Computed values

Within r2SCAN+rVV10, a free-standing (101) film of 6 cation layers cut from tetragonal (P42/nmc) ZrO2 (indexed on a 3.6 × 3.6 × 5.2 Å cell, bare, doped with 1 Ca for Zr and 1 O vacancy per 45 Å² cell, dopants in the second cation layer) (remark: not checked against measurements) is found to have an average effective coordination number (ECN) of calcium atoms of 7.7, an average bond length around calcium of 2.387 Å, an average Bader charge on the calcium atoms of 1.60 e, a minimum distance r<sub>min</sub> from Ca to the O vacancy site of 4.05 Å and an average change in host bond vectors far from the dopant sites of 0.02 Å.